- InNbO4 (C2/m, no. 12), electron transport: r2SCAN+SOC (PF/τ)_max (300 K) 21 ×10¹⁰ W/(m K² s), (PF/τ)_max (600 K) 35 ×10¹⁰ W/(m K² s), (PF/τ)_max (900 K) 38 ×10¹⁰ W/(m K² s)
- Sr8V6O19 (C2, no. 5): r2SCAN+U and HSE06 (remark: signs depend on the cell's orientation) d34 1.4 pC/N, d36 0.4 pC/N